compound	symmetry	case	functional	result
potassium plumbite	P-1, no. 2	-	Kwant, on bands from HSE06 with spin-orbit coupling	tunnel current density J_tun at a reverse voltage of 0.3 V -4 log₁₀ of A/cm²
Sc₂SiS	R-3m, no. 166	(10-14) slab	r2SCAN	work function φ 4.1 eV